Simulation summary

dissociative electron attachment to gas-phase ZnI yielding I⁻ and Zn | r2SCAN-D4//ωB97X-D3(BJ) (remark: not checked against measurements) | thermodynamic threshold energy at 0 K: -1.71 eV
the reaction SiH2Cl2* → SiHCl2* + H* on Si-terminated HfSi(210) (axes b < c < a) | rev-vdW-DF2 (remark: not checked against measurements) | reaction energy for separately adsorbed reactants and products: -0.18 eV
reaction Rh(acac)3* → Rh(CH3C(O)CHC(CH2)O)(acac)2* + H* on Rh(111) precovered with 23.5 B per nm², 1.57 nm² cell, acac: acetylacetonate | RPBE//rev-vdW-DF2 (remark: the layer has a lower arrangement that the search missed; the surface itself rearranges; the search may have missed a lower arrangement of the layer; the clean surface's cell may differ in width) | coverage-induced shift of the transition-state energy from its clean-surface value, both relative to the gas phase: -0.45 eV
V_O in a TiN(001)/a-HfO2/TiN(001) stack, N = 8.6×10¹³ cm⁻², a-HfO2 site coordinated to 3 Hf, 5.5 Å from the electrode's outermost plane at interface 2 | DFT (r2SCAN) (remark: one site in one model; includes another atom's leaving its site; includes a wider rearrangement of the stack; not checked against measurements) | E_f(EF,electrode) relative to molecular O2: 6.11 eV | energy to transfer this site's O into an inner interstitial site of the electrode (negative if energetically favourable): 7.71 eV | energy to transfer this site's O onto an already vacant N site of the electrode (negative if energetically favourable): 1.48 eV | E(O moved to nearer interface) − E(O at this site): 1.34 eV